crystal & system & theory & remark & reverse activation barrier from the separately adsorbed products [eV] \\
\hline
HCOOH* → CHOH* + O* on Ru(0001) with 3.1 Me-amd per nm² & 1.59 nm² cell, Me-amd: N,N'-dimethylacetamidinate & r2SCAN+rVV10//rev-vdW-DF2 & the same calculation in rev-vdW-DF2 missed its lab check on clean surfaces' barriers; an adsorbed state may be short-lived & 1.67 \\